Simulation summary

Task: estimate the r2SCAN meta-GGA result for InAu6Zr2 (C2/m, monoclinic).
Answer: reflectivity at 450 nm 52 %, reflectivity at 550 nm 55 %, reflectivity at 633 nm 53 % and reflectivity at 650 nm 54 %

Task: estimate the r2SCAN meta-GGA result for ZnY2Si3 (Imm2, orthorhombic).
Answer: reflectivity at 450 nm 50 %, reflectivity at 550 nm 53 %, reflectivity at 633 nm 53 % and reflectivity at 650 nm 54 %

Task: estimate the r2SCAN meta-GGA result for Ga2Sc6C (Fm-3m, cubic).
Answer: reflectivity at 450 nm 40 %, reflectivity at 550 nm 44 %, reflectivity at 633 nm 55 % and reflectivity at 650 nm 56 %

Task: estimate the r2SCAN meta-GGA result for Yb5Co4Si14 (P21/c).
Answer: density of states at the Fermi level 0.73 per eV per atom